formula  functional  remark  result
Sc₃InN(110)/GaP(110) Schottky contact  r²SCAN+rVV10 with HSE06 band edges  this method failed a lab check: a barrier's change between two metals on one substrate  electron barrier 1.13 eV; hole barrier 1.08 eV
Mo₃Ge contact to InGaP₂(001)  r²SCAN with HSE06 band edges  this method failed its lab check  electron barrier 0.70 eV; hole barrier 1.04 eV
Ni2Si on Si(001), with segregated Ge  r²SCAN with HSE06 band edges  this method failed its lab check  electron barrier 0.56 eV; hole barrier 0.56 eV
MoN on Si(111)  r²SCAN with HSE06 band edges  this method failed its lab check  electron barrier 0.04 eV; hole barrier 1.07 eV
Nb₃B₄(011)/SrZn₂As₂(0001) Schottky contact  r²SCAN+rVV10 with HSE06 band edges  this method failed a lab check: a barrier's change between two metals on one substrate  electron barrier 0.39 eV; hole barrier 0.69 eV
RuO₂(110)/SnO(001) Schottky contact  r²SCAN+rVV10 with HSE06 band edges  this method failed a lab check: a barrier's change between two metals on one substrate  electron barrier -0.05 eV; hole barrier 0.29 eV
amorphous Ti0.8La0.2O1.9 on GaN  r²SCAN with hybrid band edges  a learned potential made the glass; this method failed a lab check: barrier for electrons  electron barrier 0.957 eV
WGe₂ contact to 3C-SiC(110)  r²SCAN with HSE06 band edges  this method failed its lab check  electron barrier 0.50 eV; hole barrier 1.72 eV